DFT results

## Cu-decorated (11-21)[1-100] symmetric tilt grain boundary in hcp Ru, solute in place of Ru, solute density per area 4.77 nm⁻²
r2SCAN meta-GGA results
min. Cu-Ru interatomic distance, d<sub>min</sub>: 2.47 Å
Q<sub>Bader</sub> of solute Cu: 0.07 e
grain boundary expansion relative to the clean boundary, measured along the boundary normal: -0.07 Å